Computed values

[DFT-r2SCAN] IrPtSi₃(101̄0) surface (P3̄m1): specific surface energy = 1.22 J/m2
[DFT-r2SCAN] AcTlGe(001) surface (Imma): specific surface energy = 0.61 J/m2
[r2SCAN+rVV10] phenacite-type germanium nitride(112̄0) surface: specific surface energy = 1.79 J/m2
[DFT-r2SCAN] LaRhSi(210) surface (P2₁3): specific surface energy = 1.33 J/m2
[r2SCAN+rVV10] TiPdPb(311) surface (F4̄3m) (remark: may be polar): specific surface energy = 1.59 J/m2
[DFT-r2SCAN] CaAcSi(0001) surface (P6₃/mmc): specific surface energy = 0.61 J/m2
[DFT-r2SCAN] Li₂Pd(112̄1) surface (P6/mmm): specific surface energy = 0.82 J/m2
[DFT-r2SCAN] perovskite strontium stannate(110) surface (Pnma): specific surface energy = 1.34 J/m2
[r2SCAN+rVV10] half-Heusler LuPdSb(100) surface, another cut (remark: may be polar): specific surface energy = 1.46 J/m2
[r2SCAN+rVV10] Cs2YbI2Br2 (I4/mmm), (110) surface (remark: may be polar): specific surface energy = 0.40 J/m2
[DFT-r2SCAN] NdCuSi(101̄2) surface (P6₃/mmc): specific surface energy = 1.21 J/m2
[r2SCAN+rVV10] Mg₂PtTe(101̄7) surface (R3̄m): specific surface energy = 0.13 J/m2
[r2SCAN+rVV10] Th₃SnB(310) surface (Pm3̄m): specific surface energy = 1.30 J/m2
[DFT-r2SCAN] Nb2OsB2 (P4/mnc), (110) surface: specific surface energy = 3.14 J/m2
[r2SCAN+rVV10] Mo2N (I41/amd), (101) surface: specific surface energy = 2.69 J/m2
[DFT-r2SCAN] CaOsIrSi₂(001) surface (I4̄m2), another cut: specific surface energy = 1.35 J/m2
[DFT-r2SCAN] Pd₄PbBi₂P(101) surface (Imm2): specific surface energy = 0.62 J/m2
[DFT-PBE] AlB2-type ScB2 (P6/mmm), (10-12) surface: specific surface energy = 2.93 J/m2
[r2SCAN+rVV10] YBeGe(101̄3) surface (P6₃/mmc): specific surface energy = 1.81 J/m2
[DFT-r2SCAN] Ca₄LaO₅(100) surface (I4/m): specific surface energy = 0.77 J/m2
[r2SCAN+rVV10] CsC₆(0001) surface (R3̄m): specific surface energy = 0.38 J/m2
[DFT-r2SCAN] CaAuSn(110) surface (F4̄3m): specific surface energy = 0.77 J/m2
[DFT-PBE] rock-salt ThN (Fm-3m), (311) surface: specific surface energy = 1.45 J/m2
[DFT-r2SCAN] Au₂ZrAl(110) surface (Fm3̄m): specific surface energy = 1.37 J/m2
[DFT-r2SCAN] Hf₄NS(101̄1) surface (P6₃/mmc): specific surface energy = 2.01 J/m2
[r2SCAN+rVV10] antiperovskite La₃InO(100) surface (Pm3̄m): specific surface energy = 1.07 J/m2
[DFT-r2SCAN] CoAl3O6 (R3), (10-14) surface, no spin (remark: may be polar): specific surface energy = 2.57 J/m2
[DFT-PBE] NiAs-type RhBi(101̄1) surface (P6₃/mmc), another cut: specific surface energy = 0.93 J/m2
[r2SCAN+rVV10] tetragonal zirconium dihydride(112) surface: specific surface energy = 1.88 J/m2
[r2SCAN+rVV10] NaCl-type thorium monophosphide(100) surface: specific surface energy = 1.14 J/m2
[DFT-r2SCAN] L12 NbIr₃(110) surface: specific surface energy = 3.30 J/m2
[DFT-r2SCAN] MgAu₈(101̄0) surface (P3̄1m): specific surface energy = 1.01 J/m2